Computed values

V_O near the interfaces of SiO2 on polar-terminated Al0.25Ga0.75N (1.0 Å into the amorphous SiO2 from interface 1, the metal face, (0001), of Al0.25Ga0.75N against SiO2, at a site bonded to 1 Al + 1 Si) was studied in HSE06 hybrid DFT (remark: one site in one model), where its net spin moment (charge state +1) equals 1 μB, its shortest distance across the vacancy, Si-Al (charge state +1) equals 3.27 Å and its largest Hirshfeld spin of one atom, on Si (charge state +1) equals 0.43 μB.
Within harmonic transition-state theory on optB88-vdW//rev-vdW-DF2, the elementary step CH3CH2CH2N(CH3)CH3* → CH3CHCH2N(CH3)CH3* + H* on the Al/Cu-terminated θ-CuAl2(101) surface (remark: the same calculation in rev-vdW-DF2 missed its lab check on barriers) is found to have a log10 of the forward rate constant in s⁻¹ (200 °C) of -4.0, a log10 of the forward rate constant in s⁻¹ (300 °C) of -1.1, a log10 of the forward rate constant in s⁻¹ (400 °C) of 0.9, a log10 of the backward rate constant in s⁻¹ (300 °C, per site at unit coverages) of 2.4 and a log10 of the reaction probability per collision from the gas (300 °C) of -8.4.
The band of the antisymmetric Ru-C stretch of CH bonded to two C and Ru (one mode per cell) at the reacting site after the step O-H* + Ru(EtCp)(dmpd) → O-Ru(EtCp)* + Hdmpd (dmpd = 2,4-dimethylpentadienyl) on OH-terminated α-cristobalite SiO2(101) with 4.9 single Si-OH groups per nm² (1.6 nm² cell) was studied in GGA-PBEsol (remark: such values missed their lab check in r2SCAN+rVV10; the product may have lower forms), where its harmonic wavenumber equals 491 cm-1.
Within r2SCAN+rVV10, Nb_6 on clean TiC(100) (lowest flat-lying form) is found to have a shortest Nb-Nb distance within the cluster of 2.38 Å, a shortest distance to a surface C atom of 2.03 Å, a net Bader charge on the cluster of 1.79 e, a net Hirshfeld spin moment on the cluster of 0.8 μB and an adhesion energy against the free cluster frozen in this shape (positive if bound) of 17.77 eV.
Ruddlesden-Popper Ca4Zr3O10 ((001) film at +2% biaxial strain, space group Pc, the ideal Ruddlesden-Popper cell's axes a ≤ b, single domain at 0 K and fixed strain) was studied in DFT-LDA (remark: not checked against measurements; the Ruddlesden-Popper cell can't hold tilts that may lower it), where its lowest principal static permittivity equals 22.2, its middle principal static permittivity equals 30.3 and its highest principal static permittivity equals 31.1.
Within ωB97M-V//r2SCAN+rVV10, the reaction Sc(tfac)* + 2 F* → Sc vacancy + ScF2(tfac)(g) (tfac = trifluoroacetylacetonate) at a top Sc atom (originally bonded to 5 F) on 5-fold site on the ScF3(100) surface (1.62 nm² cell) (remark: not checked against measurements; includes a rearrangement of the surface; the vacancy's form may be peculiar to r2SCAN+rVV10) is found to have a desorption energy of the etch product of 5.77 eV.
the monoanion [WO2(C6H4NO2)(OH)2]⁻ in water solution (distorted octahedral, singlet, ligand bound by 1 carboxyl O and 1 ring N; ligand, in any protonation state: picolinate) was studied in B3LYP-D4/C-PCM with no outer waters, where its highest harmonic wavenumber equals 3809 cm-1.
The reaction SiCl4 → SiCl3* + Cl* (dissociative adsorption) on bare monoclinic HfO2(-111) (1.31 nm² cell) was studied in HSE06-D3(BJ)//r2SCAN+rVV10 (remark: not checked against measurements), where its adsorption energy before reaction (negative if bound) equals -2.06 eV, its reaction energy (from the separated reactants to the product) equals -2.86 eV and its reaction energy (from the separated reactants to the product, at the best site found) equals -3.06 eV.